Computed values

With r2SCAN molecular dynamics, we obtain for the recoil ejection of MoF from the surface of F/Mo(110) at a coverage of 4.8 atoms/nm² (kick along the outward normal to the group MoF as a whole with ligands that it shared with its neighbours, which has 10 Mo-Mo, 1 Mo-F and 2 F-Mo bonds to the surface and whose Mo lies 1.37 Å below the highest atom, 0.84 nm² cell at 0 K, one trajectory after a recoil of 9.81 eV) a largest slab-atom displacement at the moment the ejected MoF comes clear of 0.55 Å.